DFT results

Crystal & Space group & Case & Theory & Result \\
\hline
trigonal V₂S₃Se & P3m1, #156 & - & HSE06+D3(BJ) & net magnetic moment μ 0.3 Bohr magnetons per atom \\
tetragonal CsK₂RhO₂ & I4/mmm, #139 & +2% biaxial strain parallel to (001) & HSE06 & volume per atom 25 Å³/atom \\
monoclinic C₇H₆As₂ & P2₁, #4 & - & HSE06+D3 & average distance from the As site to its first coordination shell 1.660 Å \\
trigonal In₄Ga₂Se₅S & P3m1, #156 & external pressure of 4 GPa & vdW-DF & orientationally averaged effective hole mass (harmonic average) 0.179 mₑ \\